First-principles data

Task: estimate the r2SCAN+rVV10 result for a slab model of the monoclinic HfO2 (-111) surface (P21/c, free-standing, 6 cation layers) (with 2 H2O taken up on each face, doped with 1 Ti for Hf per 44 Å² cell, dopants in the second cation layer) (remark: this method missed its lab check).
Answer: segregation energy from the film's middle (negative if favorable) -0.017 eV per Ti